Calculated properties

compound	space group	system	theory	remark	result
amorphous gallium zinc oxide with an atomic Ga:Zn ratio of 1:5	-	Zn atom (bonded to 4 O; 3.10 Å from the defect) at an O vacancy (charge 0; the missing O was bonded to 2 Ga and 1 Zn; nearest metals Ga at 1.3 Å, Ga at 1.5 Å, Zn at 2.6 Å, Zn at 3.1 Å and Zn at 3.1 Å)	LAK on r2SCAN geometries	such values missed their lab check; a learned potential made the glass	C_Q(⁶⁷Zn) 11.6 MHz
gaseous Fe(dmbd)(CO)2	-	name: dicarbonyl(2,3-dimethylbutadiene)iron	binary-encounter-Bethe (BEB) theory on G0W0 levels//ωB97X-D3(BJ)	not checked against measurements; a ground state's spin is unsure	total electron-impact ionization cross section at 50 eV 24.3 Å²; total electron-impact ionization cross section at 70 eV 26.3 Å²; total electron-impact ionization cross section at 100 eV 26.2 Å²; total electron-impact ionization cross section at 200 eV 21.8 Å²; total electron-impact ionization cross section at 500 eV 13.4 Å²; total electron-impact ionization cross section at 1000 eV 8.25 Å²
isolated B adatom on Fe(100)	-	-	transition-state theory on r2SCAN+rVV10 with RPBE's prefactor	this method missed its lab check on barriers	adatom hop rate per path along the easy diffusion direction at 25 °C 1.9e-12 s⁻¹; adatom hop rate per path along the easy diffusion direction at 100 °C 1.9e-07 s⁻¹; adatom hop rate per path along the easy diffusion direction at 250 °C 0.10 s⁻¹; adatom hop rate per path along the easy diffusion direction at 400 °C 150 s⁻¹
decomposition of surface-bound NH₃ to surface-bound NH₂ and H on Mo(321) with 3.0 coadsorbed (CH₃)₃CN per nm²	-	cell cross-section 1.67 nm^2	r2SCAN+rVV10//rev-vdW-DF2	not checked against measurements; the layer rearranges into a lower form than its reference; the layer has a lower arrangement that the search missed; the search may have missed a lower arrangement of the layer	reaction energy E_rxn, non-interacting separate adsorbates -1.57 eV
F-43m AlSb containing 5.4×10²⁰ cm⁻³ of Si_Al defects (3.12% of Al sites)	-	periodic impurity array (q = 0), undoped r2SCAN+rVV10 latt. params., w/o SOC	TASK on r2SCAN geometries	not checked against measurements	spin magnetic moment per dopant atom 0.80 μB; Si local moment 0.13 μB; magnetic moment on the neighbours of Si 0.21 μB
MFM capacitor at 0 V (ferroelectric: Pca21 Hf₀.₅Zr₀.₅O₂ (111), both electrodes: Rh (111))	-	6 cation planes thick, ordered alloy, fcc Rh strained to fit the film, abrupt single-domain model, polarization counted from cubic fluorite, with 1/2 O removed for each outermost cation at its top interface, polarized away from the top interface	LDA on r2SCAN+rVV10 geometries	the same calculation in HSE06 missed its lab check	n-type Schottky barrier with polarisation pointing away from the interface 1.48 eV; n-type Schottky barrier with polarisation pointing towards the interface 1.80 eV; hole barrier height for polarization directed away from the interface 2.47 eV; hole injection barrier at the electrode to which the polarization points 2.15 eV
Ti₂CN	I4₁/amd, No. 141	Os in an interstitial position, chemically ordered alloy	r²SCAN	not checked against measurements	E_sol(Os) vs. bulk Os 10.08 eV
amorphous SiO2 with 4.1 OH per nm²	-	etch step (*O)2SiF2 + HCl(g) + NH3(g) → (*O)SiClF2 + *OH + NH3(g) (HCl breaking the Si-O back bond, with NH3 as the proton's relay; once the site has reacted with 1 HF), at the Si that starts bonded to F at 1.57, F at 1.58, O at 1.60 and O at 1.61 Å, whose 1.61 Å bond breaks, 1.45 nm² cell	HSE06-D3(BJ)//r2SCAN+rVV10 with a CCSD(T) cluster correction	not checked against measurements; one patch of a glass that a learned potential made; one site of one small amorphous model; the surface is metastable, as it has a lower form	reaction energy ΔE_r (free reactants → free products) 0.03 eV
hydrogen interstitial (H_i) in amorphous In-Sc oxide with In:Sc = 5:1	-	q = +1, hydroxyl with O–Sc = 2.11 Å and O–In = 2.16 Å, next O at 1.66 Å from H	r²SCAN	a learned potential made the glass; this method's wavenumbers just missed their lab check	harmonic O–H stretch wavenumber 2987 1/cm; R_O-H 1.001 Å; QTAIM charge of H 0.62 e
Ir(111) surface with a 1/4 ML (2×2) oxygen overlayer in fcc hollow sites	-	Ga atom (bonded to 3 Cl, and to O of the surface) of intact adsorbed GaCl3, surface coverage 0.98 nm⁻²	PBEsol ΔSCF on r2SCAN+rVV10 geometries	its lab check passed, but had no case like this; its calibration, in a metal, may not carry over; at best metastable, as a reacted form is lower	E_B(Ga 2p3/2) (E_F = 0, calibrated to one experimental line) 1117.45 eV
amorphous Ga-Zn oxide (Ga:Zn = 2:1)	-	Ga atom (bonded to 4 O; 2.96 Å from the defect) at interstitial H (charge -1; as a hydroxyl; nearest metals Ga at 2.4 Å, Zn at 2.7 Å, Ga at 2.8 Å, Ga at 3.0 Å and Ga at 3.0 Å)	LAK on r2SCAN geometries	such values missed their lab check; a learned potential made the glass; metals trap two of the electrons	gallium-71 quadrupolar coupling C_Q 11.2 MHz
cyclohexa-1,3-diene on Ru(0001) pre-covered with CH₃ at 5.9 per nm²	-	1.02 nm² cell, chd: 1,3-cyclohexadiene	optB88-vdW//rev-vdW-DF2	the same calculation in rev-vdW-DF2 missed its lab check on clean surfaces	surface binding energy of the adsorbate, E_b (negative if bound) -1.36 eV; ΔΔE_ads vs. clean surface (positive = weaker binding) 0.93 eV